Calculated properties

Calculations on the reaction SiH3(NiPr2) → SiH2(NiPr2)* + H* (SiH3(NiPr2) = (diisopropylamino)silane) at a full inhibitor layer of butanethiol (bound by BuSH → C4H9S* + ½ H2; 5.9 per nm²) on bare Mo(110) (1.54 nm² cell, gas at 10 Pa) with transition-state theory on r2SCAN+rVV10 (remark: not checked against measurements; from a constrained structure, not a true saddle; the inhibitors move aside, over an unknown barrier; the top may be a constrained point on the way into the layer; with estimated vibrations) yield an Arrhenius parameter E_a for the rate constant from the adsorbed state at 250 °C of 3.53 eV, a log10 of the pre-exponential factor for the reaction from the adsorbed state in s⁻¹ at 250 °C of 12.1, a log10(k/s⁻¹) from the adsorbed state at 250 °C of -21.9 and a log10 of the reactive uptake coefficient at 250 °C of -36.7.